Computed values

crystal  symmetry  case  theory  lattice thermal conductivity along c at 300 K by the Boltzmann equation in r2SCAN [W/(m K)]
MgAs₂  I4₁22  temperature: 300, grain: 1  DFT-r2SCAN  9.17